{"compound": "Cu2HgSiO4", "space_group": "Pmn21", "method": "r²SCAN", "volume [Å³ per atom]": 12.0}
{"compound": "Rb2TiBr4I2", "space_group": "C2/m, #12", "method": "HSE06", "calculated smallest direct gap [eV]": 2.362}
{"compound": "Sr6IrRh", "space_group": "Amm2", "system": "neutral Sr vacancy (site 3 of 4), 24-atom cell", "method": "r2SCAN+D3(BJ)-ATM+SOC", "density of states within about 0.4 eV of the Fermi level [states/eV per atom]": 0.582}
{"compound": "V5MnFe4", "space_group": "P4/mmm, #123", "method": "PBEsol", "transverse speed of sound in a polycrystal [km/s]": 3.134, "elastic Debye temperature [K]": 466.3}
{"compound": "SrTiF6 (110)", "space_group": "Fm-3m, #225", "system": "film 9.1 angstroms in thickness", "method": "PBEsol", "surface energy [J/m²]": 0.50}
{"compound": "KAuS3", "space_group": "C2/c, #15", "method": "OFR2", "hole mass (harmonic mean over directions) [m_e]": 1.316}
{"compound": "V16ON", "space_group": "Cmmm, #65", "method": "GAM", "density of states within about 0.4 eV of the Fermi level [states/eV per atom]": 1.048, "energy of mixing from V8O and V8N in the P42/mnm structure [meV/atom]": -0.356}
{"compound": "La3Cu (110)", "space_group": "P4/mmm, #123", "system": "film 12.8 angstroms in thickness", "method": "LDA", "calculated band gap [eV]": 0.00}